The (11$\bar{2}$0) face of Ga$_{2}$Cu$_{2}$ScCa [P$\bar{3}$m1, No. 164] (6.4 Å film) was studied in HSE06, where its computed bandgap energy equals 0.00 eV.